amorphous In-Ga-Zn oxide (In:Ga:Zn = 1:3:2), O atom (neighbours Ga at 1.87 Å (which has 4 O), Zn at 2.13 Å (5 O), Ga at 2.19 Å (5 O), In at 2.26 Å (6 O); 2.6 Å from the defect) at an O vacancy (charge +2; the missing O was bonded to 1 In and 2 Ga; nearest metals In at 2.2 Å, Ga at 2.4 Å, Ga at 2.8 Å, Ga at 2.9 Å and Zn at 3.0 Å) | HSE06 ΔSCF on r²SCAN geometries (remark: not checked against measurements; a learned potential made the glass; without the cell's charged background, about 0.2 eV higher per unit of positive charge) | O 1s core-level binding energy shift relative to the O average in the defect-free film: 0.21 eV
gas-phase dissociation Hf(OMe)4(py) → Hf(OMe)4 + pyridine, py: pyridine | r²SCAN-D4//ωB97X-D3(BJ) (remark: not checked against measurements) | bond dissociation energy at 0 K: 0.67 eV
alpha-quartz SiO2 (P3221), Mg on Si's site next to interstitial Li, net spin 1 μB at charge +2 and 2 μB at charge +1, in a metastable form at charge +1 | DD-r²SCAN (remark: it has rearranged away from the named sites; the same atoms are lower as another defect; a lower electronic state was found; such values missed their lab check) | photon energy of vertical emission on electron capture at charge +2, if radiative: 2.87 eV | vertical optical ionization energy, electron to the conduction band, initial charge state +1: 10.06 eV | vertical luminescence energy for valence-band hole capture, initial defect charge +1: 0.52 eV | vertical optical ionization energy, hole to the valence band, initial charge state +2: 7.71 eV
(0001) face of AlN with three quarters of its outermost aluminum atoms bound to OH and the remainder to H₂O, surface O atom (bonded to 2 H and Al; donating an H bond to Cl, donating an H bond to O; level with the adsorbate-free surface's top heavy atom) beside intact adsorbed AlCl3, surface coverage 1.00 nm⁻² | r²SCAN ΔSCF on r²SCAN+rVV10 geometries (remark: its lab check passed, but had no case like this; the slab has an unscreened polarization field; the surface is metastable, as it has a lower form; the slab's own field lowers the top's lines by roughly 0.55 eV against the substrate's; a bond of the surface opens) | O 1s BE (vs. E_vac of the adsorbate-free surface, one-point calibration to experiment): 537.80 eV
amorphous Al₂O₃ on an amorphous InGaZnO₄ substrate, model's only O atom bonded to two Al and two Zn in the amorphous Al2O3 in a stack | PBEsol on HSE06 geometries (remark: atoms' shifts narrowly missed their lab check; one small model of the interface) | initial-state O 1s core-level shift relative to the mean line inside amorphous Al₂O₃: 0.91 eV
monoclinic hafnium dioxide (P2₁/c), pair made of a C substitutional on O and a La substitutional on Hf, 3-coordinate O site, mean O–Hf bond length 2.08 Å, spin-only moments 1 μB (charge +2) and 2 μB (charge +1), charge +2 in a higher-lying local minimum | HSE06 hybrid DFT (remark: it has rearranged away from the named sites; one charge is never the lowest (negative U)) | ΔQ (+2/+1): 3.15 amu^½ Å | ΔR_max between charge states +2 and +1: 0.20 Å
aqueous-phase In–O bond scission by OH⁻ in the indium silicate model cluster [In(OH)₃-OSi(OH)₃]⁻, 3 extra explicit H2O, [etchant] = 1 M, hydrolysis pathway | PBE0-D3(BJ)/SMD//B3LYP-D4 (remark: this method missed its lab check; continuum solvation is poor at so high a charge; includes the metal's uptake of water; the metal may hold too few waters; forms with a further bridge, which can be much lower, were left out) | ΔG(separated reactants → product complex) at 25 °C: 11.2 kJ mol⁻¹
single Si vacancy in the near-interface region of HfO₂ on (001)-oriented Si, 4.6 Å into the Si from interface 2, the lower (001) face of Si against HfO2, at a site bonded to 4 Si | HSE06 hybrid DFT (remark: one site in one model; the defect moves or rebonds away from this site) | net spin magnetic moment in charge state -2: 0.00 μ_B | closest Si–Si distance across the vacancy at charge -2: 2.42 Å
CH₃CH(CH₂)CH₃ elimination from surface-bound Al(CH₃CH(CH₂)CH₃)2(CH₂CHCH₂), giving adsorbed Al(CH₃CH(CH₂)CH₃)(CH₂CHCH₂) and adsorbed CH₃CH(CH₂)CH₃, on Ni₂Al₃(10-11) with Al termination | rev-vdW-DF2 (remark: this method puts whole depositions too far uphill) | reaction energy at infinite separation of the adsorbed species: -0.54 eV
interfacial diffusion of S at the Ru(0001)/TiN(111) coincidence interface with Ti-terminated TiN, 16:13 supercell match, relative rotation 13.9°, with the strain (0.3% and 0.3%) applied to TiN | GGA-PBEsol (remark: the same calculation in r2SCAN missed its lab check; an idealized interface) | migration energy of the S–vacancy pair on Ru sites along [2-1-10]: 2.80 eV | migration energy of the S–vacancy pair on Ru sites along [01-10]: 2.80 eV | Em^[2-1-10] (S interstitial/interstitialcy): 1.75 eV | Em^[01-10] (S interstitial/interstitialcy): 1.75 eV
CF3C(O)CC(CF3)O adsorbed on Rh(100) | optB88-vdW//rev-vdW-DF2 (remark: the same calculation in rev-vdW-DF2 missed its lab check) | energy of formation from H₂O(g), CH₄(g), HF(g) and H₂(g): 7.87 eV
Mn at the Cu/rock-salt TaN coincidence interface (Cu(111) ∥ TaN(111), Ta-terminated), solute on an Cu site 1.2 Å from the interface, one per 0.72 nm², 13:9 cell match, 13.9° rotation, TaN strain -2.3% and -2.3% | r2SCAN meta-GGA (remark: not checked against measurements; an idealized interface, with no sites tried inside the TaN; the partner has distorted) | E_seg relative to a substitutional site in bulk Cu (negative if bound): -0.08 eV